## RbLiO (P4/nmm), using the KLiO cell parameters
AK13 results
theoretical smallest direct gap: 4.889 eV